r2SCAN meta-GGA run on amorphous In-Zn oxide (In:Zn = 1:2), In atom (bonded to 6 O; 3.34 Å from the defect) at an O vacancy with two H 4.1 and 4.2 Å away (charge 0; as two H on metals; the missing O was bonded to 4 In; the metals nearest to the vacant site are In at 2.3 Å, In at 2.6 Å, In at 2.6 Å, In at 2.8 Å and Zn at 3.0 Å) (remark: such values missed their lab check, which had only other elements; a learned potential made the glass; the sign means little, as η is near 1) finished: ¹¹⁵In quadrupole coupling C_Q (eQV_zz/h) = 200 MHz, η (EFG) = 0.91
PBE0-D3(BJ)//ωB97X-D3(BJ) run on gas-phase dissociative ionization e⁻ + HfCl3(hmds) → HfCl2(hmds)⁺ (rearranged) + Cl + 2 e⁻, hmds: bis(trimethylsilyl)amido (remark: not checked against measurements) finished: thermodynamic energy threshold E_thr at 0 K = 10.57 eV
r2SCAN meta-GGA run on amorphous Ga-Zn oxide (Ga:Zn = 5:1), O atom (bonded to 2 Ga and 1 Zn; 3.35 Å from the defect) at an O vacancy (charge +2; the missing O was bonded to 2 Ga and 1 Zn; nearest metals Zn at 2.2 Å, Ga at 2.4 Å, Ga at 2.9 Å, Zn at 3.3 Å and Ga at 3.3 Å) (remark: not checked against measurements; a learned potential made the glass; includes a lasting rearrangement of the glass; without the cell's charged background, about 0.2 eV higher per unit of positive charge; with the core hole its sign may differ) finished: initial-state O 1s binding energy relative to the average for oxygen in the defect-free film = -0.01 eV, O 1s binding energy shift in the initial-state approximation, relative to the same atom without the defect = 0.41 eV
r2SCAN on HSE06 geometries run on ZnO, substitutional Pd impurity at the Zn site (Pd_Zn), charge -1, spin 1/2, about Cs symmetry, nucleus: O with 3 Zn at 1.90 to 1.95 Å and 1 Pd at 2.11 Å, 2.11 Å from the atom with the most spin, mean of 2 alike (remark: in a test radical the isotropic part was over 25% off the all-electron value) finished: isotropic ¹⁷O HFCC = -12.2 MHz, anisotropic part b of the ¹⁷O hyperfine interaction (A∥ = a_iso + 2b) = -10.4 MHz